Computed values

WC run on ZnCdMg2O4 in Pm, no. 6, neutral antisite magnesium on the cadmium sublattice (site 2 of 2), vs. pure elements, 32 atoms/cell (remark: doubtful: it includes the strain energy of another functional's geometry) finished: formation energy = -3.49 eV